DFT results

Crystal	System	Theory	Remark	Outward kinetic energy of the emitted indium atom far from the surface, estimated for a recoil of 15.89 eV [eV]
bare bixbyite In2O3(111)	recoil ejection of In from the surface, kick along the outward normal to the In atom, which has 5 In-O bonds to the surface and lies 0.87 Å below the highest atom, 1.78 nm² cell at 0 K	r2SCAN molecular dynamics	not checked against measurements; it probably comes clear as an ion, and the cost of making it neutral is counted	0.69